DFT results

Co3 Cu1 Sb12 (R-3, #148) by r²SCAN => number of 5p electrons per antimony atom in filled states 3.3, DOS-weighted average of E − EF over occupied Sb 5p states -3.49 eV
Ir1 Pt1 Ti1 Zn1 (F-43m, #216) by r²SCAN => number of 3d electrons per zinc atom in filled states 10, DOS-weighted average of E − EF over occupied Zn 3d states -7.73 eV